{"formula": "RhPtCu6", "sg": "P-6m2", "case": "+2% biaxial strain in the (10-10) plane, other dimensions held", "xc": "PBEsol", "density of states within about 0.2 eV of the Fermi level [states/eV per atom]": 0.588}
{"formula": "La2BiAlO6", "sg": "P4/mmm", "xc": "PBE", "remark": "doubtful", "density of states within about 0.2 eV of the Fermi level [states/eV per atom]": 0.510}
{"formula": "C15 ZrV2", "sg": "Fd-3m", "case": "+1% biaxial strain in the (110) plane, other dimensions held", "xc": "AM05", "density of states within about 0.2 eV of the Fermi level [states/eV per atom]": 1.994}
{"formula": "ordered Ta0.5Nb0.5STe", "sg": "P-6m2", "xc": "optB86b-vdW", "density of states within about 0.2 eV of the Fermi level [states/eV per atom]": 1.097}
{"formula": "Pb5C3Ge2", "sg": "P3m1", "case": "at 1.5 GPa", "xc": "SCAN", "density of states within about 0.2 eV of the Fermi level [states/eV per atom]": 0.204}
{"formula": "ZrNb3Si4", "sg": "Pm", "xc": "LDA", "density of states within about 0.2 eV of the Fermi level [states/eV per atom]": 0.567}
{"formula": "AgBiO3", "sg": "R-3", "case": "-2.4% biaxial strain in the (0001) plane", "xc": "r2SCAN", "remark": "doubtful", "density of states within about 0.2 eV of the Fermi level [states/eV per atom]": 0.167}
{"formula": "Zr2Fe", "sg": "I4/mcm", "case": "under uniaxial strain of +1.5% in the [100] direction", "xc": "r2SCAN", "density of states within about 0.2 eV of the Fermi level [states/eV per atom]": 0.884, "energy relative to the unstrained cell [meV/atom]": 0.965, "uniaxial stress, positive in tension [GPa]": 1.042}